[DFT-r2SCAN] LaPtO3 (C2/m): EFG tensor eigenvalue Vzz for La = -16.0 ×10²¹ V/m², (Vxx − Vyy)/Vzz at the La site = 0.71, magnitude of the La quadrupole coupling constant = 79.8 MHz, frequency of the uppermost La NQR line = 16.2 MHz